First-principles data

Within PBE0-D3(BJ), gaseous AsCl2(NMe2) is found to have a shortest As-Cl distance (centre to ligand) of 2.178 Å, a longest As-Cl distance (centre to ligand) of 2.225 Å, a As-N distance (centre to ligand) of 1.806 Å, an intrinsic atomic orbital charge on the central As of 0.85 e and a Bader charge on the central As of 1.42 e.
gaseous AsCl2(NHMe)⁻ (doublet, anion of: dichloro(methylamino)arsine) was studied in ωB97X-D3(BJ), where its shortest As-Cl distance (center to ligand) equals 2.421 Å, its longest As-Cl distance (center to ligand) equals 2.571 Å, its As-N distance equals 1.840 Å, its Cl-As-Cl angle equals 176 degrees, its smallest Cl-As-N angle equals 85 degrees and its largest Cl-As-N angle equals 91 degrees.